Simulation summary

HSE06 ΔSCF on r2SCAN geometries predicts that the chlorine-hydrogen pair (Cl(O)–H(i)) in cuprite (Cu2O) (charge 0, atom: Cu with 1 O at 1.96 Å, 1 Cl at 2.19 Å and 2 Cu at 2.41 to 2.52 Å, part of the defect) (remark: such values missed their lab check, which had only other elements) has a Cu 2p binding energy shift with respect to the pristine bulk of -0.08 eV.